compound  space group  case  functional  remark  A<sub>iso</sub>(²⁹Si) [MHz]  axial spin-dipolar term b of the ²⁹Si A-tensor (A∥ = a<sub>iso</sub> + 2b) [MHz]
diamond cubic silicon  Fd-3m, #227  pair made of a substitutional carbon impurity and the carbon interstitial (C<sub>Si</sub>–C<sub>i</sub>), charge -1, spin 1/2, about C2v symmetry, nucleus: Si with 4 Si at 2.35 to 2.36 Å, 9.24 Å from the atom with the most spin, mean of 4 alike  DD-PBE0 on HSE06 geometries  rough, as it's sensitive to the k-mesh; the isotropic part lacks core polarization  -5.42  -0.15
4H-SiC  P63mc  B on C's site next to interstitial F, 4H polytype, charge +1, spin 1/2, on the quasi-cubic site of C, about Cs symmetry, nucleus: Si with 3 C at 1.87 to 1.90 Å and 1 B at 1.92 Å, 1.92 Å from the atom with the most spin, mean of 2 alike  PBEsol on HSE06 geometries  the isotropic part lacks core polarization  8.72  -2.77
α-quartz silica  -  pair made of a phosphorus-for-silicon substitution and the fluorine interstitial (P<sub>Si</sub>–F<sub>i</sub>), charge +1, spin 1/2, about C1 symmetry, nucleus: Si with 4 O at 1.62 to 1.88 Å and 1 F at 1.64 Å, 1.88 Å from the atom with the most spin  DFT-HSE06  HSE06, which gave the structure, may spread the hole too far; the isotropic part lacks core polarization  14.8  -0.43
β-silicon nitride  P6<sub>3</sub>/m, #176  antimony-for-nitrogen substitution (SbN), charge +1, spin 1/2, on the N site with 3 Si at a mean 1.74 Å, about Cs symmetry, nucleus: Si with 4 N at 1.68 to 1.96 Å, 2.61 Å from the atom with the most spin  DD-PBE0 on HSE06 geometries  this charge is never the stable one; the isotropic part lacks core polarization  -3.64  -12.1